First-principles data

Within HSE06@PBE, Zn₃CdTe₄ in P6₃mc, no. 186 is found to have a calculated band gap of 2.0 eV. Pb₂HfTiO₆ in Pmm2, no. 25 (-0.5% isotropic strain within the (001) plane) was studied in PBEsol, where its volume equals 13 Å³/atom.